DFT results

## amorphous In-Zn mixed oxide with a molar In-to-Zn ratio of 1:5, O atom (neighbours Zn at 1.92 Å (which has 4 O), Zn at 1.94 Å (4 O), Zn at 1.96 Å (4 O), Zn at 2.02 Å (4 O)), defect-free, quenched sample 2
HSE06 ΔSCF on r²SCAN geometries results
remark: not checked against measurements; a learned potential made the glass
O 1s core-level shift (CLS) from the mean O binding energy in the pristine film: 0.19 eV

## amorphous form of InGaZnO4, O atom (neighbours Ga at 1.85 Å (which has 4 O), Zn at 2.00 Å (4 O), In at 2.09 Å (6 O), Zn at 2.14 Å (5 O); 2.42 Å from the defect) at interstitial H (charge -1; as H on metal; nearest metals Zn at 1.6 Å, Zn at 1.7 Å, Ga at 2.5 Å, Ga at 2.8 Å and In at 3.5 Å)
LAK ΔSCF on r²SCAN geometries results
remark: not checked against measurements; a learned potential made the glass; usually not the lowest form at this charge; includes a lasting rearrangement of the glass; without the cell's charged background, about 0.2 eV higher per unit of positive charge
O 1s core-level shift (CLS) from the mean O binding energy in the pristine film: -0.12 eV

## hydroxylated hexagonal La2O3(0001) with a surface OH concentration of 10.0 × 10¹⁴ cm⁻², O atom (in ClMoO2; bonded to Mo, and to La of the surface; accepting an H bond from O) of the adsorbed product of the step O-H* + MoO2Cl2 → O-MoO2Cl* + HCl, coverage 0.83 per nm²
HSE06 ΔSCF on r²SCAN+rVV10 geometries results
remark: not checked against measurements; one of several forms of this termination; the surface is metastable, as it has a lower form; the product may have lower forms; a little less sure, as it converged slowly
O 1s BE shift (reference: O attached to Mo in MoO2Cl2 vapor): -4.14 eV

## pristine AlN(10-10), O atom (bonded to Mo) of intact adsorbed MoO2Cl2, coverage 1.08 per nm²
HSE06 ΔSCF on r²SCAN+rVV10 geometries results
remark: not checked against measurements; partly dissociated, with a bond stretched by over 18%; at best metastable, as a reacted form is lower; less sure, as electrons probably drifted into a level that the hole pulls down
O 1s BE shift (reference: O attached to Mo in MoO2Cl2 vapor): -2.09 eV

## α-aluminum oxide, Mo interstitial (Mo_i), charge 0, atom: O with 4 Al at 1.85 to 2.16 Å and 1 Mo at 2.19 Å, 2.2 Å from the defect
PBEsol ΔSCF on r²SCAN geometries results
remark: such values missed their lab check
O 1s core-level shift (CLS) referenced to the ideal bulk crystal: -0.29 eV

## α-quartz SiO2 (P3221), Cd on Si's site, charge -2, atom: O with 1 Si at 1.56 Å and 1 Cd at 2.12 Å, 2.1 Å from the defect
PBEsol ΔSCF on r²SCAN geometries results
remark: such values missed their lab check
O 1s core-level shift (CLS) referenced to the ideal bulk crystal: -4.21 eV

## m-HfO2(001) on a-SiO2, O atom (bonded to 2 Si at 1.62 to 1.64 Å with an angle of 135°; 5.5 Å from the defect's centre; 3.7 Å into the amorphous SiO2 from the interface) at an O vacancy (charge -1; spin moment 1 μB; 0.5 Å into the monoclinic HfO2 from the interface) in a stack
HSE06 ΔSCF results
remark: atoms' shifts narrowly missed their lab check; one small model of the interface; the mean of any spin-split line; includes this model's interface dipole
O 1s BE shift vs. the mean BE inside defect-free m-HfO2: 1.29 eV

## amorphous In-Zn mixed oxide with a molar In-to-Zn ratio of 1:2, O atom (neighbours Zn at 1.94 Å (which has 4 O), Zn at 1.97 Å (4 O), Zn at 2.07 Å (4 O), In at 2.14 Å (6 O)), defect-free, quenched sample 2
LAK ΔSCF on r²SCAN geometries results
remark: not checked against measurements; a learned potential made the glass
O 1s core-level shift (CLS) from the mean O binding energy in the pristine film: 0.45 eV